Computed values

Pb5S2Se3 (C2/m), neutral Pb vacancy (next to 3 S and 3 Se), 30-atom cell, from the pure elements by HSE06 (remark: doubtful: it includes the strain energy of another functional's geometry) -> formation energy 2.59 eV
Ru3Co6Cu5 (P3m1) by PBEsol (remark: doubtful) -> bulk modulus 226 GPa
CsAlSe2 (C2/c), (001) surface, 11.1 Å film by HSEsol -> electron affinity 2.32 eV
YInSe3 (R3c), neutral Y vacancy, 30-atom cell by PBEsol (remark: doubtful) -> theoretical widest gap near the Fermi level 0.597 eV
MoPt3 (I4/mmm), (100)-oriented surface, 7.7-Å-thick slab by PBEsol -> density of states within about 0.2 eV of the Fermi level 0.859 states/eV per atom
Ti6ZnAs2 (P-62m), (10-10)-oriented surface, 17.8-Å-thick slab by HSE12s (remark: doubtful: it includes the strain energy of another functional's geometry) -> surface energy 2.14 J/m2
Rb2Sb2Al2O7 (P-3m1), Cl_O center (5-fold site), substitution level 1/14 by HSE06 -> substitution energy 2.85 eV
Ti2FeAl3 (P63/mmc) by PBEsol -> lattice constant a 5.040 Å, lattice constant c 7.910 Å
Cu2Cr3SbSe8 (R-3m), neutral O_i center, supercell size: 28 atoms by PBEsol -> largest shift of a host atom 0.492 Å
Zr4PdAg (P4/mmm), neutral Pd_Zr center (13-fold site), supercell size: 24 atoms by r2SCAN -> mean outward shift of the defect site's first shell of neighbours -0.013 Å, largest shift of a host atom 0.194 Å
CaAuAgIn (F-43m) by PBEsol -> elastic constant C44 31.39 GPa, Poisson's ratio (Hill average) 0.367, longitudinal speed of sound in a polycrystal 3.292 km/s, transverse speed of sound in a polycrystal 1.507 km/s, elastic Debye temperature 184.4 K
Zn13Al2 (R-3m), neutral Zn vacancy (9-fold site), 30-atom cell, Zn-rich by HSE06 (remark: doubtful: it includes the strain energy of another functional's geometry) -> formation energy 0.39 eV
La2Zn4SnGe3 (C222), In substituting for Ge (4-fold site), 1 in 9 by optPBE-vdW (remark: doubtful: it includes the strain energy of another functional's geometry) -> substitution energy 0.05 eV
Ba2Ag2SeTeF2 (P4mm), S_Te center, substitution level 1/4 by HSE06 -> theoretical widest gap near the Fermi level 2.203 eV, theoretical gap between filled and empty levels 2.203 eV
Pd2AgGa (P4/mmm), (110) surface, 6.2 Å film by HSE06 -> theoretical band gap 0.00 eV
In2Al2P3As (P3m1), (11-20)-oriented surface, 8.1-Å-thick slab by PBEsol -> surface energy 0.67 J/m2